Simulation summary

With optB88-vdW, we obtain for Ag2InScTi2 [I4mm] (remark: doubtful: it includes the strain energy of another functional's geometry) an InSc3Ag2–InTi3Ag2 mixing energy (P4/mmm endmembers as reference) of 36.15 meV/atom.